Computed values

niobium trisulfide-I, Nb-site Zr (ZrNb) (site 1 of 2), site fraction 1/8 / rVV10 / substitutional energy -1.55 eV
L21 Co2MnGa, Co-site Fe (FeCo), site fraction 1/16 / DFT-PBEsol (remark: doubtful) / substitutional energy 0.33 eV
monoclinic zirconium trisulfide (space group P2_1/m, monoclinic), S-site Co (CoS) (site 1 of 3), site fraction 1/24 / DFT-HSE06 (remark: doubtful: it includes the strain energy of another functional's geometry) / substitutional energy 1.30 eV
tetragonal Cs2SrCdAs2 (space group P-4m2, tetragonal), As-site Ge (GeAs), site fraction 1/16 / DFT-HSE06 / substitutional energy 1.93 eV
triclinic Ga2Al3N2P3 (space group P1, triclinic), Al-site Si (SiAl) (site 2 of 3), site fraction 1/9 / DFT-r2SCAN (remark: doubtful) / substitutional energy 1.51 eV
monoclinic CaNi4Ga8 (space group C2/m, monoclinic), Ni-site Al (AlNi), site fraction 1/8 / DFT-r2SCAN / substitutional energy 0.95 eV
triclinic Cd5ZnSe5Te (space group P1, triclinic), Se-site S (SSe) (site 2 of 5), site fraction 1/10 / DFT-r2SCAN / substitutional energy -0.08 eV
Ca4Cu (space group P-1), Li substituting for Cu, 1 in 6 / DFT-r2SCAN / substitutional energy 0.34 eV
triclinic Pb3Sn3S4Se2 (space group P-1, triclinic), Sn-site Al (AlSn) (next to 3 S and 3 Se), site fraction 1/9 / DFT-PBEsol / substitutional energy -0.24 eV
tetragonal NbRhCo2 (space group P4/mmm, tetragonal), Rh-site Cu (CuRh), site fraction 1/8 / vdW-DF-cx (remark: doubtful: it includes the strain energy of another functional's geometry) / substitutional energy 0.81 eV
4Hc-tantalum diselenide, Ta-site W (WTa) (site 1 of 2), site fraction 1/12 / optB88-vdW (remark: doubtful: it includes the strain energy of another functional's geometry) / substitutional energy 1.05 eV
orthorhombic CoNi3Cu2Al6 (space group Amm2, orthorhombic), Al-site Ga (GaAl) (next to 6 Al, 2 Cu and 6 Ni), site fraction 1/12 / DFT (LDA) (remark: doubtful: it includes the strain energy of another functional's geometry) / substitutional energy 0.53 eV